Compound, Symmetry, Case, Functional, Remark, Calculated E_gap [eV], experiment
orthorhombic NbVO5 (niobium vanadium oxide), Pmn21, "(100) surface plane, t_film = 7.4 Å", PBE, -, 2.1, -
trigonal Sn3CGe2 (11-20) surface, P3m1, t_film = 4.1 Å, PBE, -, 0.4, -
trigonal Ga3PAsSb (11-20) surface, P3m1, t_film = 8.1 Å, PBEsol, -, 0.8, -
CdHgZnTe3, Imm2, "(100) surface, 4.5 Å film", HSE06@PBE, -, 2.3, -
orthorhombic CSi2 (110) surface, Imma, t_film = 7.6 Å, PBE, -, 0.0, -
monoclinic NbWS4 (niobium tungsten sulfide), Cm, "two-dimensional crystal, 2-layer", RPBE, -, 0.0, -
monoclinic ordered InSe0.75S0.25, Cm, "two-dimensional crystal, 2-layer", HSE06@PBE, -, 1.8, -
Ge2Bi2Te5, Cm, -, PBE, "doubtful: the k-points may have missed a band edge, or a crossing of bands", 0.4, -
InGaPAs, P3m1, "(11-20) surface, 4.1 Å film", HSE06@PBE, -, 2.6, -
cubic Pb-Li-Sn compound PbLi2Sn (110) surface, Fm-3m, t_film = 7.4 Å, PBE, -, 0.0, -
orthorhombic ordered W0.5Mo0.5Se1.5Te0.5, Pmn21, "two-dimensional crystal, 1L nanosheet", PBE+D3(BJ), -, 1.3, -
tetragonal ordered Cd0.6Hg0.4Se0.2Te0.8 (100) surface, I-4m2, t_film = 9.3 Å, r²SCAN, -, 1.2, -
Zn3S2Se, Imm2, "(100) surface, 7.6 Å film", PBEsol, -, 2.8, -
orthorhombic ordered Hf0.5Ti0.5O2 (110) surface, Pmc21, t_film = 10.7 Å, HSE03, -, 4.4, "Hf0.5Ti0.5O2 (orthorhombic, Pbcn): optical gap 3.42 eV (nanostructure, nanocrystalline sputtered film, allowed indirect transition, optical transmission)"
monoclinic ordered InTe0.5Se0.25S0.25, Pm, -, HSE06+D3(BJ), -, 1.0, -
ilmenite-type ZnTiO3 (0001) surface, R-3, t_film = 13.8 Å, HSEsol, -, 4.8, bulk ZnTiO3 (R-3): band gap 3.06 eV
trigonal ordered GaSe0.5S0.5, P3m1, "two-dimensional crystal, 1L nanosheet", HSE06, -, 3.2, -
WSTe, P63mc, -, HSE06@PBE, -, 0.9, -
B3 ZnO, -, -, HSE06@PBE, -, 2.3, band gap 3.27 eV (zinc blende)
monoclinic ZrO2, P21/c, "(010) surface, 5.2 Å film", r2SCAN+rVV10, -, 2.6, "bulk ZrO2 (monoclinic, P21/c): band gap 5.83 eV (direct)"
Pb3SSeTe, P3m1, "(11-20) surface, 8.6 Å film", LDA, -, 0.9, -
alpha-PbO, P4/nmm, "sheet, 2 layers", rev-vdW-DF2, -, 2.0, "bulk PbO (litharge (α, tetragonal), P4/nmm): band gap 1.9 eV"
monoclinic InGa2Al3P6 (indium gallium aluminum phosphide), Cm, -, GW (G0W0 from PBE), -, 2.1, -
ScInN2, R-3m, -, PBE, -, 1.9, -